Relaxed structures from a DFT study of the reaction Rh(MeCp)(chd)* + O* → Rh(cyclo[C(CH2)CHCHCHCH])(chd)* + OH* on Rh(211) precovered with 7.9 O per nm²

They can include metastable forms and reference structures, such as a clean host or a free molecule. Learned potentials proposed many of the starting structures, and made any amorphous part.

A slab (O14Rh120), relaxed in rev-vdW-DF2 with the first 60 atoms held:
134
Lattice="13.4753 0 0 -2.6951 13.2031 0 0 0 27.5" pbc="T T F"
Rh 6.738 0 6
Rh -0.27 1.32 6
Rh 6.199 2.641 6
Rh -0.808 3.961 6
Rh 5.66 5.281 6
Rh -1.347 6.601 6
Rh 5.121 7.922 6
Rh -1.887 9.242 6
Rh 4.582 10.562 6
Rh -2.426 11.883 6
Rh 2.156 0.44 6.778
Rh 8.624 1.76 6.778
Rh 1.617 3.081 6.778
Rh 8.085 4.401 6.778
Rh 1.078 5.721 6.778
Rh 7.546 7.042 6.778
Rh 0.539 8.362 6.778
Rh 7.007 9.682 6.778
Rh 0 11.002 6.778
Rh 6.468 12.323 6.778
Rh 11.05 0.88 7.556
Rh 4.043 2.2 7.556
Rh 10.511 3.521 7.556
Rh 3.504 4.841 7.556
Rh 9.972 6.161 7.556
Rh 2.965 7.482 7.556
Rh 9.433 8.802 7.556
Rh 2.426 10.122 7.556
Rh 8.894 11.443 7.556
Rh 1.887 12.763 7.556
Rh 0 0 8.334
Rh 6.468 1.32 8.334
Rh -0.539 2.641 8.334
Rh 5.929 3.961 8.334
Rh -1.078 5.281 8.334
Rh 5.39 6.601 8.334
Rh -1.617 7.922 8.334
Rh 4.851 9.242 8.334
Rh -2.156 10.562 8.334
Rh 4.312 11.883 8.334
Rh 8.894 0.44 9.112
Rh 1.887 1.76 9.112
Rh 8.355 3.081 9.112
Rh 1.347 4.401 9.112
Rh 7.816 5.721 9.112
Rh 0.808 7.042 9.112
Rh 7.277 8.362 9.112
Rh 0.27 9.682 9.112
Rh 6.738 11.002 9.112
Rh -0.269 12.323 9.112
Rh 4.312 0.88 9.89
Rh 10.78 2.2 9.89
Rh 3.773 3.521 9.89
Rh 10.241 4.841 9.89
Rh 3.234 6.161 9.89
Rh 9.702 7.482 9.89
Rh 2.695 8.802 9.89
Rh 9.163 10.122 9.89
Rh 2.156 11.443 9.89
Rh 8.624 12.763 9.89
Rh 6.188 2.637 10.626
Rh 5.113 7.919 10.629
Rh 11.572 9.236 10.648
Rh 4.576 10.565 10.627
Rh 11.036 11.88 10.65
Rh 6.726 0.009 10.655
Rh 13.19 1.322 10.657
Rh -0.796 3.959 10.652
Rh 5.65 5.271 10.655
Rh 12.121 6.598 10.659
Rh 2.126 0.441 11.41
Rh 8.606 1.768 11.403
Rh 1.605 3.08 11.438
Rh 8.079 4.397 11.4
Rh 1.067 5.716 11.431
Rh 7.535 7.039 11.404
Rh 0.528 8.353 11.407
Rh 7.003 9.667 11.405
Rh 6.453 12.317 11.377
Rh -0.021 11.002 11.457
Rh 11.04 0.87 12.192
Rh 3.991 2.192 12.18
Rh 10.497 3.533 12.183
Rh 3.506 4.841 12.171
Rh 9.963 6.163 12.214
Rh 2.954 7.477 12.176
Rh 9.423 8.8 12.195
Rh 2.431 10.113 12.161
Rh 8.879 11.424 12.173
Rh 1.887 12.767 12.158
Rh 12.875 2.622 13.02
Rh 5.915 3.974 13.041
Rh 12.338 5.269 13.003
Rh 5.395 6.603 13.007
Rh 11.79 7.94 13.016
Rh 4.85 9.252 12.987
Rh 11.271 10.548 12.989
Rh 4.305 11.895 12.999
Rh 10.716 13.173 13.012
Rh 6.435 1.292 13.057
Rh 8.909 0.367 13.677
Rh 7.76 5.74 13.665
Rh 7.196 8.365 13.741
Rh 6.653 11 13.662
Rh 8.367 3.053 13.789
Rh 0.255 9.731 13.812
Rh -0.306 12.274 13.823
Rh 1.37 4.4 14.098
Rh 0.831 7.103 14.1
Rh 1.84 1.698 14.207
Rh 4.365 0.868 14.529
Rh 10.752 2.113 14.483
O 6.527 2.709 14.48
Rh 3.858 3.532 14.53
Rh 3.414 6.182 14.526
Rh 2.883 8.841 14.513
Rh 2.295 11.483 14.488
Rh 8.529 12.801 14.531
Rh 10.185 4.821 14.633
Rh 9.677 7.487 14.638
Rh 9.147 10.156 14.579
O 0.906 0.026 14.71
O 0.324 2.832 14.72
O -0.149 5.501 14.655
O -0.693 8.25 14.671
O 8.264 8.576 15.401
O 1.538 9.942 15.419
O 9.514 3.202 15.497
O 0.933 12.513 15.453
O 3.24 2.021 15.633
O 2.718 4.701 15.604
O 10.761 6.31 15.606
O 2.23 7.343 15.573
O 9.194 11.631 15.788
